Computed values

1. cleavage of the Si–N bond of the silicon nitride cluster model Si(NH2)3-NH2 by HF in aqueous solution, cluster-continuum, 1 added explicit waters, etchant at 1 M, addition–elimination via an adduct: r2SCAN-D4/SMD//B3LYP-D4 (remark: this method missed its lab check) Gibbs free energy of association of the separated reactants into the reactant complex at 25 °C -7.9 kJ/mol, ΔG_TS1 relative to the sum of the isolated reactants (Si–F bond making, T = 25 °C) 9.8 kJ/mol, ΔG(INT1, adduct) at 25 °C relative to separated reactants -55.9 kJ/mol, Gibbs free energy change from the separated reactants to the second intermediate, an adduct, at 25 °C -55.8 kJ/mol, Gibbs free energy change ΔG on going from the separated reactants to the second TS (Si–N scission) at 25 °C -37.6 kJ/mol, relative Gibbs energy of the post-reaction complex (25 °C, separated reactants as zero) -101.7 kJ/mol